Within GGA-PBEsol, PtCuAsO (P4/nmm, no. 129) is found to have a formation energy of -0.3 eV per atom.
Within AM05, KUCuS3 (Cmcm, no. 63) (ε_[001] = +1.5%, uniaxial) is found to have a magnetic moment of 0.3 μB per atom.
Cu5Ge (R32, no. 155) was studied in GGA-PBEsol, where its volume equals 12 Å³ per atom.
TiV2C2 (Immm) was studied in r²SCAN, where its volume equals 11 Å³ per atom.
CaNiO2 (P4/mmm, no. 123) (under an applied pressure of 12 GPa) was studied in GGA-PBEsol (remark: doubtful), where its spin polarisation near the Fermi level equals -43.72 %.
Within GGA-PBEsol, Ca3Sc3Sn2TaO14 (P321) (at 6 GPa) is found to have a hole mass (harmonic mean over directions) of 1.659 m_e.
KAg2PCl6 (R3, no. 146) (ε_biax = +2% in the (0001) plane) was studied in WC, where its calculated smallest direct gap equals 2.696 eV.
2H-AgAlO2 (strained +1.2% in shear between [11-20] and [1-100]) was studied in GLLB-SC, where its electron effective mass equals 0.53 electron masses.
Within optB88-vdW, WFe5 (P-62m) (remark: doubtful) is found to have a density of states within about 0.2 eV of the Fermi level of 1.190 states/eV per atom.
Within rMS-RPBEl, ZnSiSe (P3m1, no. 156) (under an applied pressure of 1 GPa) is found to have a density of states within about 0.2 eV of the Fermi level of 0.300 states/eV per atom and a mean Fermi velocity of 9.235 10⁵ m/s.
Within GGA-PBEsol, MgMn2Al5 (I4/mmm, no. 139) is found to have a formation energy of -0.1 eV per atom.
Fe6PtPd (C2/m) (C2/m order) was studied in PBEsol+DMFT, where its largest lasting moment of a d shell in the paramagnet equals 2.113 μB and its largest instantaneous moment of a d shell equals 2.549 μB.
Within GGA-PBEsol, Fe2Co2Cu5Au3 (Cm) (-1.5% biaxial strain in the (001) plane) is found to have a density of states within about 0.4 eV of the Fermi level of 0.644 states/eV per atom, a spin polarisation near the Fermi level of -52.71 %, a largest spin moment on one atom of 2.760 μB, an energy relative to the unstrained cell of 3.470 meV/atom and a mean in-plane stress, positive in tension of -3.103 GPa.
PbMgLa2O5 (Immm, no. 71) was studied in TASK, where its hole mass (harmonic mean over directions) equals 0.996 m_e.
Rh2ZnPtBi8 (I4/mmm, no. 139) was studied in HSE, where its volume equals 26 Å³ per atom.
Within BLYP, CuAu2AgIn2 (R3m, no. 160) is found to have a density of states within about 0.2 eV of the Fermi level of 0.395 states/eV per atom.